Computed values

crystal	space group	method	remark	E_form [eV/atom]
Mg2PbS3O12	P6_3/m	DFT (LDA)	doubtful: it includes the strain energy of another functional's geometry	-2.06
PdSe	P63/mmc	PET-OMAD-S (machine-learned potential)	-	-0.31
Pt-Au compound Pt2Au	C2/c	LAK	doubtful: it includes the strain energy of another functional's geometry	0.12
lanthanum yttrium niobium oxide (LaY5Nb2O14)	C2/m	rSCAN	doubtful: it includes the strain energy of another functional's geometry	-3.71